ZnMo2O7 (P2_1, #4) by r²SCAN (remark: without LO-TO splitting) -> highest Γ-point phonon frequency 988 cm^-1
Hf7TiO16 (P-1) by r²SCAN -> shear modulus G 97 GPa, E-modulus 251 GPa
Fe2Co4GaSi (R-3m, #166) by r²SCAN -> volume 11 A^3/atom
terbium(III) oxide (Tb2O3) (C2/m, #12) by HSE (remark: 4f levels left out) -> calculated minimum direct energy gap 5.68 eV [experiment: Tb2O3 (Ia-3): band gap 3.8 eV]
AgCuZnGeTe4 (I-4), (110) surface by r²SCAN -> surface energy σ 0.4 J m-2
Mg2InPN4 (Pmn2_1, #31) by Boltzmann equation in r2SCAN -> off-diagonal share of the lattice thermal conductivity at 300 K from r2SCAN Boltzmann transport 0.57 %, lattice thermal conductivity anisotropy ratio κ_max/κ_min at 300 K (BTE, r2SCAN) 1.35, 300 K lattice thermal conductivity (LTC) in the lowest-κ direction from r2SCAN Boltzmann transport calculations 25.04 W/mK, mean phonon Γ/ω at 300 K (r2SCAN BTE) 0.58 %, orientation-averaged phonon thermal conductivity at 300 K from r²SCAN Boltzmann transport calculations 30.61 W/mK
Sc2NiGe (P2_1/m, #11) by r²SCAN -> shear modulus G 56 GPa, E-modulus 142 GPa
La2Si3O9 (P6_3/m, #176) by r2SCAN0 -> net magnetization 0.0 μ_B/atom